{"compound": "tetragonal rutile tin dioxide", "system": "point defect Ni_Sn, total magnetic moment 1 μB for q = +1 and 0 μB for q = 0", "method": "HISS", "remark": "such values missed their lab check", "emission width at 0 K (electron capture at charge +1) [eV]": 0.51}
{"compound": "α-cristobalite SiO2(101) with 4.9 single silanols per nm²", "system": "band of the bend of OH bonded to Mg and Si (the higher in wavenumber of 2 such; one mode per cell) at the reacting site after the step Mg-O-H* + HfCl4 → Mg-O-HfCl3* + HCl (earlier: MgCp2 binds at O-H and loses Cp as CpH, then H2O replaces the grafted group's Cp with OH, releasing CpH), 1.6 nm² cell", "method": "rev-vdW-DF2", "remark": "such values missed their lab check in r2SCAN+rVV10; the product may have lower forms", "harmonic wavenumber [cm-1]": 1039}
{"compound": "amorphous ternary oxide containing indium and zinc in a mole ratio of 1 to 5", "system": "Zn atom (neighbours O at 1.91, 1.95, 1.98 and 2.02 Å; nearest metal Zn at 2.66 Å; 3.19 Å from the defect) at an O vacancy (charge +2; the missing O was bonded to 2 In and 2 Zn; nearest metals In at 2.2 Å, Zn at 2.2 Å, In at 2.4 Å, Zn at 2.5 Å and Zn at 3.2 Å)", "method": "LAK ΔSCF on r2SCAN geometries", "remark": "not checked against measurements; a learned potential made the glass; the structure isn't a minimum in HSE06; without the cell's charged background, about 0.2 eV higher per unit of positive charge", "core-level Zn 2p binding-energy shift (relative to its element's mean in the defect-free film) [eV]": 0.09}
{"compound": "hydroxylated In2O3 (bixbyite) (111), 3.4 bridging OH/nm^2", "system": "reaction O-Sn(OMe)3* + H2O → O-Sn(OH)(OMe)2* + MeOH (co-reactant's ligand exchange; following O-H* + Sn(OMe)4 → O-Sn(OMe)3* + MeOH; the grafted Sn is bonded to two O of the surface), 1.78 nm² surface cell", "method": "transition-state theory on RPBE//r2SCAN+rVV10", "remark": "r2SCAN+rVV10 missed its lab check on barriers; the barrier may be largely the molecule's release from another site", "log10 of the rate of crossing the barrier in s⁻¹ (from the gas at 1 Torr, per free site, 300 °C)": 0.3, "log10 of the rate of crossing the barrier in s⁻¹ (from the gas at 1 Torr, per free site, 400 °C)": 0.5, "log10 of the rate constant of crossing the barrier in s⁻¹ (from the adsorbed state, 100 °C)": 2.7, "log10 of the rate constant of crossing the barrier in s⁻¹ (from the adsorbed state, 200 °C)": 4.7, "log10 of the rate constant of crossing the barrier in s⁻¹ (from the adsorbed state, 300 °C)": 6.0, "log10 of the rate constant of crossing the barrier in s⁻¹ (from the adsorbed state, 400 °C)": 6.9}